Computed values

Ru (space group P63/mmc), cleavage through a sheet of Cr on Ru sites in the (0001) plane, 3.95 Cr per nm² or 1 per 4 primitive cells of the plane, neutral cell, cut between atomic planes 2.13 Å apart / r2SCAN meta-GGA (remark: not checked against measurements; r2SCAN probably overstates the clean faces' magnetism) / rigid ΔW_sep per Cr atom (doped minus pure crystal): -0.30 eV / ideal cleavage strength (rigid separation): 37.7 GPa / relative change in peak traction with respect to the pure crystal: -4.9 %
reaction MoI4(gas) + 12 SiH2Cl2(gas) ⟶ MoSi2(solid) + 8 SiHCl3(gas) + 2 SiI2(gas) + 8 H2(gas) / rev-vdW-DF2 (remark: this method missed its lab check, putting depositions too far uphill) / reaction energy (electronic): -1.31 eV / ΔG_rxn (200 °C, each gas at 1 bar): -3.85 eV / ΔG_rxn (300 °C, each gas at 1 bar): -4.30 eV / ΔG_rxn (400 °C, each gas at 1 bar): -4.77 eV
Al2O3/In0.5Ga0.5As(001) stack (As-terminated substrate), As atom (bonded to 1 Ga at 2.42 Å, 1 Al at 2.57 Å and 1 In at 2.69 Å; 4.2 Å from the defect's centre; 0.6 Å into the In0.5Ga0.5As from the interface) at an As dangling bond (backed by one As, one Ga and one In) with O in place of the As (charge -2; 1.6 Å into the In0.5Ga0.5As from the interface) in a stack / r2SCAN ΔSCF on HSE06 geometries (remark: atoms' shifts narrowly missed their lab check; one small model of the interface; the alloy is an ordered stand-in; includes a wider rearrangement of the stack) / As 3d binding energy shift referenced to the average in the interior of defect-free In0.5Ga0.5As: -0.99 eV
MIM capacitor of t-phase (P42/nmc) ZrO2 (100) with its Ta-terminated TaN(111) top and bottom electrodes shorted, 8 cation planes thick, clamped to the polar phase's lattice, pseudocubic indices, fourfold axis in the plane along the polar phase's long axis, rock-salt TaN strained to fit the film, abrupt single-domain model, at the narrower of its two interfaces / r2SCAN+rVV10 (remark: not checked against measurements; an electrode reconstructed) / interlayer spacing between the last cation layer of the film and the first electrode layer: 2.69 Å / buckling of the first electrode layer: 0.34 Å / net charge of the nearer electrode half by Bader partitioning, normalised to interface area: 3.18 e/nm² / average atoms-in-molecules (AIM) charge q(O) of the film's outermost oxygen: -1.34 e / maximum vertical offset Δz of the film's O from its outermost cations (positive toward the electrode): 1.50 Å
monoclinic HfO2, In_Hf-Zr_Hf pair, charge +1, spin 1, about C1 symmetry, nucleus: Zr with 7 O at 2.04 to 2.22 Å, part of the defect, 2.15 Å from the atom with the most spin / DD-PBE0 on HSE06 geometries (remark: the sign means little, as η is near 1) / quadrupolar coupling constant of ⁹¹Zr: -8.07 MHz
HfSSe/SnS2 van der Waals bilayer in AbC BcA stacking, upper HfSSe layer with Se facing SnS2, S facing vacuum and Hf in between, sites lettered from the bottom, anions in capitals, strained to a common lattice / optB86b-vdW (remark: not checked against measurements) / change in electrostatic potential from the bottom vacuum to the top vacuum: 112.1 mV / rigid-layer shear (C) mode frequency: 14.1 cm-1 / wavenumber of the rigid-layer breathing mode: 31.2 cm-1
wurtzite AlN (space group P63mc), W on Al's site, charge +2, 1 unpaired electron, no free-carrier scattering, 1e20 defects/cm³ / PBEsol (partly with r2SCAN force constants) + T-matrix and Boltzmann transport (remark: the same calculation in r2SCAN missed its lab check on dopants that give free carriers; the defect's scattering is probably a little low; leaves out scattering by the defect's spin or reorientation; from a small supercell, whose images affect the defect strongly; the force constants are rough; sensitive to a small gap between the defect's levels) / mean inverse phonon lifetime at 2 THz from defect-induced force-constant changes alone: 1.4 ns⁻¹ / mean inverse phonon lifetime at 3 THz from defect-induced force-constant changes alone: 9.3 ns⁻¹ / mean inverse phonon lifetime at 4 THz from defect-induced force-constant changes alone: 56 ns⁻¹ / mean inverse phonon lifetime at 6 THz from defect-induced force-constant changes alone: 100 ns⁻¹ / mean inverse phonon lifetime at 8 THz from defect-induced force-constant changes alone: 94 ns⁻¹ / mean inverse phonon lifetime at 12 THz from defect-induced force-constant changes alone: 110 ns⁻¹
rhombohedral YOF, Pd_i / DD-RSH-CAM (remark: a lower state may be missing; less sure for a partly filled d or f shell; the host's gap may be too wide; this method missed its lab check) / (2+/+) defect level above the top of the valence band: 3.03 eV / (2+/+) defect level below the bottom of the conduction band: 5.49 eV / (+/0) defect level above the top of the valence band: 4.77 eV / (+/0) defect level below the bottom of the conduction band: 3.76 eV / (0/2−) defect level above the top of the valence band: 7.01 eV / (0/2−) defect level below the bottom of the conduction band: 1.51 eV
Br/InP(110) with 4.1 Br atoms nm⁻² adsorbed on the originally clean surface, reaction 1/2 Br2(g) → Br(surface), 1.47 nm² cell / RPBE//r2SCAN+rVV10 (remark: r2SCAN+rVV10 missed its lab check on metals; a rebuilt layer, which a real surface needn't reach) / average reaction energy from zero to this coverage: -1.30 eV / mean differential reaction energy over the coverage step from 2.7 per nm² to this coverage: -1.26 eV
reaction TaH(NH2)Cp2* → TaHCp2(NH)* + H* on N-terminated ε-TaN(10-11) / harmonic transition-state theory on rev-vdW-DF2 (remark: this method missed its lab check on barriers) / log10(k_rev/s⁻¹) at 300 °C, per site at unit coverages: -4.3
ZnO, vanadium substituting for Zn, net spin 1 μB at charge +2 and 2 μB at charge +1 / r2SCAN meta-GGA / mass-weighted displacement ΔQ between charge states +2 and +1: 1.55 amu^½ Å / maximum displacement of any atom between the q = +2 and q = +1 geometries: 0.11 Å
a 2-atom Mn cluster on bare GaAs(110), lowest form found, unreacted with the surface / rev-vdW-DF2 (remark: the same calculation in r2SCAN+rVV10 missed its lab check; an atom lies within the surface; the heaped form may be barely stable, or a saddle) / average adatom–adatom binding energy per atom of the cluster, isolated-adatom reference (positive = attractive): 0.27 eV / detachment energy of one atom to an isolated adatom: 0.54 eV / cohesive energy per atom of the adsorbed cluster, including its bonding to the surface, vs. free atoms (positive = bound): 2.42 eV
orthorhombic Sb2Se3 (space group Pnma), I on Se's site, on the 4c site with 3 Sb neighbours at a mean 2.76 Å, with the pure elements as reservoirs / rev-vdW-DF2 with HSE06 band edges (remark: a lower state may be missing; not checked against measurements) / formation energy with the Fermi level at midgap: 0.06 eV / ground-state defect charge for EF − EV = Eg/2: 1 e
hydroxylated α-Al2O3(0001) with 15.3 bridging OH/nm², reaction Co(CO)3(NO) → Co(CO)2(NO)* + CO (neutral ligand's displacement), 1.37 nm² cell / r2SCAN+rVV10 / interatomic distance of the newly created Co-O bond in the reaction product: 2.09 Å
a-InZnO (In:Zn = 1:5), Zn atom (bonded to 4 O; 3.67 Å from the defect) at interstitial H (charge -1; as H on metal; nearest metals Zn at 1.6 Å, Zn at 1.6 Å, Zn at 2.6 Å, Zn at 2.7 Å and Zn at 2.9 Å) / r2SCAN meta-GGA (remark: not checked against measurements; a learned potential made the glass; the structure isn't a minimum in HSE06; usually not the lowest form at this charge; includes a lasting rearrangement of the glass; without the cell's charged background, about 0.2 eV higher per unit of positive charge; with the core hole its sign may differ) / Zn 1s XPS binding energy shift (initial-state approximation) referenced to the mean of all Zn sites in the defect-free film: 0.08 eV / Zn 1s BE shift (initial state only, same atom, defective minus pristine): -0.05 eV
freestanding (-111)-oriented monoclinic Hf0.5Zr0.5O2 (P21/c) thin film with a thickness of 6 cation layers, Hf and Zr in alternate planes, 2×1 cell, bare, doped with 2 Y for Hf and 1 O vacancy per 88 Å² cell, dopants in the middle layers / r2SCAN+rVV10 (remark: not checked against measurements) / dopant solution energy (bixbyite Y2O3 consumed, monoclinic HfO2 formed): 0.797 eV per Y / unsigned change in vacuum-level step relative to the undoped film: 0.18 eV